DFT results

We ran r2SCAN meta-GGA on Cs5AgAs2 (R-3m) and found that its mean electron effective mass is 0.23 m_e.
When Fe$_{9}$Mo$_{3}$Co$_{2}$ (Amm2) (at 15 GPa) is calculated with EAM (force field), the volume is 11.5 Å³/atom.
We ran vdW-DF2 on CdS2O7 (P-1) and found that its calculated smallest direct gap is 4.260 eV.
When Sc$_{2}$NbAs$_{3}$ (I4/mmm) is calculated with r2SCAN meta-GGA, the density is 5.779 g/cm³, the mean distance to the nearest neighbour is 2.678 Å, the lattice constant a is 3.803 Å, the lattice constant c is 16.20 Å and the mean distance from the Nb site to its 6 nearest neighbours is 2.682 Å.
We ran PBEsol+SOC on Co$_{5}$Ir (P4/mmm) (-0.5% equibiaxial strain in (001)) and found that its calculated band gap is 0.00 eV.
We ran HSE06 hybrid DFT on SnZr$_{2}$Se$_{3}$Te$_{3}$ (P3m1) and found that its calculated band gap is 0.00 eV.
When Ti$_{3}$Ag$_{3}$Pd$_{2}$ (R$\bar{3}$m) is calculated with EAM (force field), the shear modulus (Hill average) is 34.50 GPa, the Young's modulus (Hill average) is 94.82 GPa, the elastic constant C11 is 190.7 GPa, the elastic constant C12 is 104.7 GPa, the elastic constant C13 is 85.88 GPa and the elastic constant C33 is 195.0 GPa.
When Hf3Au5 (P4/mmm) (on the lattice of Ti3Au5) is calculated with BEEF-vdW, the density of states within about 0.2 eV of the Fermi level is 0.557 states/eV per atom.
We ran MACE-MPA-0 (machine-learned potential) on Nb$_{2}$MoRu$_{4}$Ag (P4/mmm) (remark: doubtful: it relaxed to a cell whose proportions differ from the given one's by over 8%) and found that its shear modulus (Hill average) is 71.19 GPa, its Young's modulus (Hill average) is 194.5 GPa, its elastic constant C11 is 335.2 GPa, its elastic constant C12 is 163.6 GPa, its elastic constant C13 is 225.2 GPa and its elastic constant C33 is 280.6 GPa.
We ran DFT (PBEsol) on Ca4SnGeSe6 (C2/m) and found that its volume is 25.1 Å³/atom.
We ran HSE06 hybrid DFT on Cu$_{7}$Sn (Fm$\bar{3}$m) and found that its density of states within about 0.2 eV of the Fermi level is 0.211 states/eV per atom.
We ran r2SCAN meta-GGA on Al$_{4}$GaNP$_{4}$ (Imm2) and found that its hole mass (harmonic mean over directions) is 0.447 m_e.
When TiTe$_{2}$ (P6$_{3}$mc) (fixed ZrTe$_{2}$ cell) is calculated with DFT-LDA (remark: doubtful: the average over energy may be far from the value at the Fermi level itself, and can even change the other way), the density of states within about 0.2 eV of the Fermi level is 0.650 states/eV per atom.
We ran r2SCAN meta-GGA on NaScTe$_{2}$ (R$\bar{3}$m) (fixed NaLuTe$_{2}$ cell) and found that its shear modulus (Hill average) is 19.02 GPa, its Young's modulus (Hill average) is 46.29 GPa, its elastic constant C11 is 62.69 GPa, its elastic constant C12 is 14.19 GPa and its elastic constant C13 is 13.22 GPa.
When Sc$_{3}$NiGa$_{3}$Ge$_{2}$ (P$\bar{6}$2m) is calculated with vdW-DF-cx, the volume is 16.8 Å³/atom.
We ran DFT (PBEsol) on Cu2InGaS4 (I-42m) and found that its formation energy is -0.57 eV/atom.